CCSD(T)//ωB97X-D3(BJ) predicts that the gas-phase ion-pair formation e⁻ + Mo(C4H6)(CO)2 → Mo(CO)2⁻ + 1,3-C4H6⁺ + e⁻ (ligand: butadiene) (remark: not checked against measurements) has a reaction threshold energy from thermochemistry at 0 K of 10.71 eV.

LAK on r2SCAN geometries predicts that a Zn atom (bonded to 4 O; 3.84 Å from the defect) at interstitial H (charge +1; as a hydroxyl; nearest metals Zn at 2.4 Å, Zn at 2.4 Å, Zn at 2.5 Å, Zn at 2.7 Å and In at 2.7 Å) in amorphous In-Ga-Zn oxide (In:Ga:Zn = 1:1:4) (remark: such values missed their lab check; a learned potential made the glass) has a nuclear quadrupole coupling constant C_Q of ⁶⁷Zn of -7.2 MHz.

HISS predicts that the point defect B_i in alpha-quartz silicon dioxide [P3221] (M_tot = 1 μ_B at q = +2, M_tot = 0 μ_B at q = +1, metastable state at q = +2) (remark: one charge is never the lowest (negative U); such values missed their lab check) has a vertical emission energy for recombination of a conduction band electron with the defect in charge state +2 of 4.59 eV and an E_abs for hole photoemission to the valence band from q = +2 (vertical) of 4.39 eV.

HSE06 on r2SCAN geometries predicts that the O primary knock-on atom (PKA) in HfO2 (hafnia) (monoclinic baddeleyite, a < b < c, β = 99°, PKA coordinated by 3 Hf, 192-atom supercell at 0 K, recoil direction about 3° from [001] and 69° from the direction to a bonded neighbor, impact parameter 1.0 Å to the O atom 2.6 Å ahead, single trajectory at a PKA energy of 24.8 eV) (remark: not checked against measurements) has a stored defect energy after relaxation of 5.25 eV.

ωB97M-V/SMD//B3LYP-D4 with no outer waters and a literature proton hydration energy gives the aqueous equilibrium [Pt(SO4)(H2O)3] ⇌ [Pt(SO4)(OH)(H2O)2]⁻ + H⁺ (ligand, in any protonation state: sulfate) (remark: this method missed its lab check; the method's mean absolute error on like measurements is 4.1 log units) an acid dissociation exponent at 25 °C of 1.3 and a ΔG° of reaction at 25 °C of 7.5 kJ mol⁻¹.

PBE0-D3(BJ)//ωB97X-D3(BJ) predicts that the bimolecular gas-phase exchange SiH2I2 + BCl3 → SiHClI2 + BHCl2 (remark: not checked against measurements) has an enthalpy of the singlet transition state relative to the separated reactants at 298 K of 74.8 kJ mol⁻¹.

rev-vdW-DF2 predicts that a 2-atom Zn cluster on monolayer MoSe2 (lowest form found, unreacted with the surface) (remark: the same calculation in r2SCAN+rVV10 missed its lab check) has an Eb/n relative to isolated adatoms (positive = attractive) of 0.05 eV, a reaction energy for cluster(N) → cluster(N−1) + isolated adatom, all adsorbed of 0.10 eV, an energy per atom relative to the bulk metal of 0.90 eV and a mean adsorption energy per atom relative to free atoms (positive = exothermic) of 0.21 eV.

DFT-PBEsol predicts that a Sb monomer at a close-packed step on V(110) has a step-foot site energy referenced to the terrace of -0.881 eV.

r2SCAN+rVV10//rev-vdW-DF2 gives AlH2Cl(ads) on RuAl(110) with Al/Ru termination (remark: the same calculation in rev-vdW-DF2 missed its lab check on binding energies; the slab's lower magnetic state isn't used) a Gibbs adsorption energy within the harmonic approximation at 200 °C and 10 Pa of -3.13 eV, a Gibbs adsorption energy within the harmonic approximation at 300 °C and 10 Pa of -2.89 eV and a Gibbs adsorption energy within the harmonic approximation at 400 °C and 10 Pa of -2.65 eV.

PBE0-D3(BJ)/SMD//B3LYP-D4 predicts that the Si-Si bond of SiF-Si at a corner of an H-terminated ten-atom silicon cluster (a (111) surface model), oxidized by the ClO⁻ anion in water (3 more waters included explicitly, 1 mol dm⁻³ etchant, oxidation proceeds stepwise) (remark: this method missed its lab check) has a Gibbs energy change ΔG for forming the prereaction complex from the separated reactants at 25 °C of 43.5 kJ mol⁻¹, a Gibbs energy of the addition intermediate at 25 °C measured from the isolated reactants of 27.7 kJ mol⁻¹, a Gibbs energy of the second transition state relative to the separated reactants (Si-O forms, Si-Si breaks and O-Cl breaks, 25 °C) of 28.8 kJ/mol and a relative free energy of the product complex (PC) at 25 °C, with the sum of the isolated reactants set to zero of -422.0 kJ mol⁻¹.

RPBE on rescaled r2SCAN geometries predicts that a single B atom inserted into amorphous Ti35Al15N50 (average over simulation cells, zero-point energy not included) (remark: not checked against measurements; the glass itself settled at a site, which makes this unsure; the glass itself settled at a saddle, which makes this unsure; a most stable site has a host atom moved to another place, and a lower one may have been missed; a site's energy may be too low, if the glass itself settled; a cell of the glass isn't fully settled; the settled glass's own saddles weren't calculated, which makes the barrier unsure; for H in metallic glasses such barriers are mostly above the measured ones; a learned potential made the glass) has an activation energy for diffusion of 2.83 eV.

r2SCAN ΔSCF on r2SCAN+rVV10 geometries predicts that a C atom (in C2H3O2; bonded to 2 O and C) of the adsorbed product of the step OH* + AcOH → OAc* + H2O on surface-hydroxylated bixbyite-structured In2O3(111) bearing 3.4 bridge-bonded OH per nm² (θ = 0.56 nm⁻²) (remark: the product may have lower forms; less sure, as electrons probably drifted into a level that the hole pulls down) has a C 1s binding energy (referenced to the vacuum level of the adsorbate-free surface, calibrated to one measured line) of 293.00 eV.

PBEsol on r2SCAN geometries predicts that amorphous ZrSiO4 with one added Mo atom (defect charge 0, ensemble average over cells) (remark: not checked against measurements; a learned potential made the glass) has a ΔE‡ for 10 Å migration from the lowest-energy site of 2.59 eV.

DFT-r2SCAN gives a free-standing 1.65 nm thick (101) film of Pt2Si [I4/mmm] (15 atomic layers, both faces Pt-terminated and cut 0.82 Å above the next Si layer, 300 K, current along [010]) (remark: not checked against measurements) a conductance per unit width in the ballistic limit (Fermi energy shifted by -0.2 eV) of 9.80 G₀/nm, a conductance per unit width in the ballistic limit (Fermi energy shifted by -0.1 eV) of 9.81 G₀/nm, a conductance per unit width in the ballistic limit (Fermi energy shifted by +0.1 eV) of 9.45 G₀/nm and a conductance per unit width in the ballistic limit (Fermi energy shifted by +0.2 eV) of 9.45 G₀/nm.

DD-PBE0 predicts that F on O's site in amorphous In-Ga-Zn oxide (In:Ga:Zn = 1:2:1) (at an O site originally bonded to Ga at 1.84 Å, Zn at 1.92 Å, In at 2.10 Å) (remark: a learned potential made the glass; not checked against measurements; one site in one model; one of its charges may have a lower form; includes a lasting rearrangement of the glass) has a (+/−) CTL below the CBM of -0.21 eV.

ωB97M-V//ωB97X-D3(BJ) gives the gas-phase dissociative electron attachment e⁻ + MoO2H(iPr-amd) → MoO2(iPr-amd)⁻ + H (iPr-amd: N,N'-diisopropylacetamidinato) (remark: not checked against measurements) a reaction threshold energy from thermochemistry at 0 K of 1.20 eV.